Computed values

titanium arsenide (TiAs) [P63/mmc, No. 194], +4.5% uniaxial strain along [11-20], other dimensions held
functional: SevenNet-l3i5 (machine-learned potential)
E_strain: 15.85 meV/atom
tension-positive uniaxial stress: 6.240 GPa